formula; space group; theory; mean electron effective mass [electron masses]
orthorhombic HfCa₇N₆; Ibam; r²SCAN; 0.43